the gas-phase reaction Hf(CH3O)(MeCp)2(CH3) + Si(OH)(NH2)3 → Hf(OSi(NH2)3)(CH3O)(MeCp)2 + CH4 (second reactant: a molecular model of a silanol on nitride; surface modeled: silicon nitride) was studied in transition-state theory with Eckart tunneling on PBE0-D3(BJ)//ωB97X-D3(BJ) (remark: not checked against measurements), where its log10 k_HPL at 100 °C (k in cm³/molecule/s) equals -21.0, its log10 k_HPL at 200 °C (k in cm³/molecule/s) equals -20.3, its log10 k_HPL at 300 °C (k in cm³/molecule/s) equals -19.9 and its log10 k_HPL at 400 °C (k in cm³/molecule/s) equals -19.5.